Computed values

compound, space group, functional, mean bond length at the Si site for 8-fold coordination [Å], mean bond length at the Ge site for 8-fold coordination [Å]
monoclinic ordered PtSi0.25Ge0.75, No. 6, DFT-PBE, 2.672, 2.717
PtPdNi2Si3Ge, Pm, DFT-PBEsol, 2.516, 2.551